| Crystal | Space group | Case | Functional | Remark | Result |
|---|---|---|---|---|---|
| HgGeSe (010) surface | P21/m | 5.9 Å film | HSE | - | conduction band minimum below the vacuum level 3.72 eV |
| ordered ZrIn0.5Al0.5 | I4/mmm | Cd substituting for Al, 1 in 8 | GGA-PBEsol | - | DOS near EF (about ±0.4 eV) 0.698 states/eV per atom |
| BaFe2Se4 | I4/m | - | DFT-LDA | not the ground state; doubtful | theoretical Eg 0.00 eV |
| intermetallic Zr2NbBi (110) surface | P4/mmm | 10.4 Å film | AM05 | - | DOS near EF (about ±0.2 eV) 0.867 states/eV per atom |
| intermetallic V2Fe3Pt3 | Pmmm | neutral Pt antisite on the vanadium site, 32-atom cell, from the pure elements | GGA-PBEsol | doubtful | formation energy E_f 1.19 eV |
| intermetallic ScPdIn2 | C2/m | Pb substituting for In (12-fold site), 1 in 16 | r2SCAN+rVV10 | - | DOS near EF (about ±0.4 eV) 0.528 states/eV per atom |
| intermetallic Co2NiCu3 | P3m1 | - | GGA-PBEsol | - | heat of formation 0.08 eV per atom |
| Bi2Te3 (bismuth telluride) | R3m | ultrathin sheet, 1 layer | HISS | doubtful | harmonic mean of the directional hole effective masses 0.450 m0 |
| Ca2MgCu3As4 (calcium magnesium copper arsenide) | C222 | Co substituting for Cu (4-fold site), 1 in 9 | r²SCAN | doubtful: the run may have ended in a false, metastable or unconverged electronic or spin state | DOS near EF (about ±0.4 eV) 0.175 states/eV per atom; spin polarization P close to the Fermi level -36.53 %; net spin magnetisation per cell 2.13 μ_B; largest atomic spin magnetic moment 1.835 μ_B |
| Mo2GaC MAX phase | P63/mmc | Sn substituting for Ga, 1 in 8 | DFT-LDA | - | DOS near EF (about ±0.4 eV) 0.600 states/eV per atom |
| Hf2WIrO8 | Cmm2 | (100) surface, 10.2 Å film | DFT-LDA | - | electron work function 5.51 eV |
| Nb2Zn3Ga | R-3m | Hf substituting for Nb, 1 in 8 | r²SCAN | - | DOS near EF (about ±0.4 eV) 0.431 states/eV per atom |